DFT results

MgTb2Ge2 (space group P4/mbm, no. 127); r2SCAN with spin–orbit coupling (remark: The undoped crystal's own electrons and holes change the coefficient by 10 μV/K or more up to 10²¹ per cm³ at 300 K, up to 10²¹ at 600 K and up to 10²¹ at 900 K, and the second set's often at heavier doping and lower temperature too. Those values hang on the overlap, and on giving electrons and holes the same relaxation time. r2SCAN can close a real gap. In the DFT code and without spin-orbit coupling, HSE06 gives these bands no gap); intrinsic thermopower at 300 K 3 μV K⁻¹; intrinsic thermopower at 600 K 5 μV K⁻¹; intrinsic thermopower at 900 K 6 μV K⁻¹
D03 WTa3 (space group Fm-3m, no. 225); r²SCAN; orientation-averaged linear expansion coefficient α(300 K) 6.0 ×10⁻⁶ K⁻¹; mean coefficient of linear thermal expansion from 300 to 1000 K 6.4 ×10⁻⁶ K⁻¹; fully quasi-harmonic thermal expansion coefficient at 300 K 6.2 ×10⁻⁶ K⁻¹; electronic thermal expansion coefficient α_el 0.1 ×10⁻⁶ K⁻¹; Gruneisen constant at 300 K 1.74; thermal pressure slope α_V·K_T at 300 K 4.1 MPa/K
In4HgP4S (space group R3m, no. 160), electron carriers; r2SCAN with spin–orbit coupling; maximum power factor divided by relaxation time at 300 K 1.1 ×10¹⁰ W/(m K² s); maximum power factor divided by relaxation time at 600 K 2.9 ×10¹⁰ W/(m K² s); maximum power factor divided by relaxation time at 900 K 5.2 ×10¹⁰ W/(m K² s)
Bi2MgHfO6 (space group P21/c), Hf 4f core level, reference: hafnium, in space group 194; r²SCAN; binding energy relative to the valence band maximum 14.26 eV; core-level shift (CLS) 0.06 eV; initial-state contribution to the core-level shift -1.67 eV; final-state relaxation component of ΔBE 1.72 eV